r2SCAN+rVV10 run on methylated a-SiO2 representing SiOCH, with surface densities of 2.8 nm⁻² for Si-CH3 and 1.4 nm⁻² for OH, full inhibitor layer of HCOOH (bound by HCOOH + OH* → CHO2* + H2O), surface cell area 1.45 nm², 1.4 molecules nm⁻² (remark: another form might fill its gaps; one patch of a glass that a learned potential made; the full layer is unfavourable at 200 °C and 100 Pa; the slab may have a lower form) finished: highest occupied level of the slab (relative to vacuum) = -7.33 eV, lowest unoccupied level of the slab (relative to vacuum) = -1.69 eV